Calculated properties

compound, space group, case, method, remark, result
CSiO4, I-4, -, HSEsol, -, "computed direct gap E_g,dir 9.078 eV"
Ba3HfTi2O9, No. 25, -1.6% [010] uniaxial strain, r2SCAN, -, strain-induced change in total energy 3.054 meV/atom; stress along the uniaxial loading direction (positive for tension) -4.360 GPa
NaLaZr2O6, No. 121, +3% (001) biaxial strain, PBE, doubtful, average electron effective mass 1.70 m_e
Ga2InBAs4, Pm, -, PBEsol, -, crystallographic density D_x 5.462 g/cm^3; mean nearest-neighbour distance 2.293 angstrom; unit-cell edge length a 6.509 angstrom; b 3.881 angstrom; lattice parameter c 6.797 angstrom; angle between the a and c axes of the conventional cell 90.12 degrees
CoCr2O4, F-43m, -2.25% biaxial strain in the (111) plane, rigid-ion Morse (force field), -, strain-induced change in total energy 11.56 meV/atom; mean in-plane stress σ_∥ (positive = tensile) -8.060 GPa
LT-TiPtGe, -, +0.5% (111) biaxial strain, HSE06, -, "computed direct gap E_g,dir 2.551 eV"
HfTa2Ge6, C222, -2% biaxial strain in the (100) plane, r2SCAN, -, atomic volume 15.9 Å3/atom
Cu2SeTe, No. 187, -, PET-OMat-S (machine-learned potential), -, heat of formation -0.01 eV per atom
TaNbN2, No. 156, -, PET-OMAD-S (machine-learned potential), -, second-order elastic constant C44 201.2 GPa; Poisson's ratio (Voigt–Reuss–Hill average) 0.324; polycrystalline longitudinal elastic wave velocity v_l 6.187 km s⁻¹; transverse acoustic velocity v_T in polycrystalline form 3.157 km s⁻¹; Debye temperature derived from elastic moduli 480.9 K
Ag2Cu3NiSn2, No. 6, -, PET-OMat-S (machine-learned potential), -, bulk modulus B 98 GPa
AgPb4O4Cl, -, "2D sheet, -0.5% equibiaxial in-plane strain", HSE06, -, computed E_g 3.85 eV
MgGeN2, R3m, -0.8% biaxial strain in the (0001) plane, WC, -, atomic volume 12.1 Å3/atom